Within HSE06 hybrid DFT, La3V2N6 in I4/mmm is found to have a calculated electronic band gap of 0.00 eV.
a (100)-oriented InAg$_4$Au surface in Cmmm, orthorhombic (8.2-Å-thick slab) was studied in r²SCAN+D3(BJ)+SOC, where its calculated electronic band gap equals 0.00 eV.
The (110) surface of Zr4RuRh in P4/mmm (4.6 Å film) was studied in rMS-RPBEl, where its calculated electronic band gap equals 0.00 eV.
Within GW (G0W0@r²SCAN), Sn$_2$Pb$_2$Te$_3$Se in Cm, monoclinic is found to have a calculated electronic band gap of 0.55 eV.
SnCdPbSe$_3$ in C2, monoclinic was studied in mTASK, where its calculated electronic band gap equals 0.57 eV.
Within BLYP, the (010) surface of PdNi2Ge2 in Pm (12.9 Å film) is found to have a calculated electronic band gap of 0.00 eV.
Within DFT-LDA, a (001)-oriented VBa$_2$O$_4$ surface in I4/mmm, tetragonal (13.3-Å-thick slab) is found to have a calculated electronic band gap of 0.00 eV.
Within GGA-PBEsol, the (10-10) surface of Sc3Pt2 in P-3m1 (7.9 Å film) is found to have a calculated electronic band gap of 0.00 eV.
Within HSE12s+SOC, a (110)-oriented W$_2$TaTi surface in F$\bar{4}$3m, cubic (6.7-Å-thick slab) is found to have a calculated electronic band gap of 0.00 eV.
a (11$\bar{2}$0)-oriented δ-Al$_3$Pd$_2$ surface (4.2-Å-thick slab) was studied in optPBE-vdW, where its calculated electronic band gap equals 0.00 eV.
Within HSE06 hybrid DFT, a (11$\bar{2}$0)-oriented PtRbCsC$_2$ surface in P3m1, trigonal (8.2-Å-thick slab) is found to have a calculated electronic band gap of 1.10 eV.
a (10$\bar{1}$1)-oriented Co$_2$Sb$_3$ surface in R$\bar{3}$c, rhombohedral (5.2-Å-thick slab) was studied in HSE06 hybrid DFT, where its calculated electronic band gap equals 0.00 eV.
Within rMS-RPBEl, CaPdCuGa in R3m is found to have a calculated electronic band gap of 0.00 eV.
Within HSEsol, Ag$_5$CuAs$_2$S$_8$ in C2, monoclinic is found to have a calculated electronic band gap of 1.35 eV.
Within BEEF-vdW, a slab cut parallel to the (010) plane of Cu$_2$GeTe$_3$ (≈13 Å thick, Te → Se substitution at the outermost Te sites) is found to have a calculated electronic band gap of 0.00 eV.
Within TASK, Co$_2$RuGeSi$_2$ in P4mm, tetragonal is found to have a calculated electronic band gap of 0.00 eV.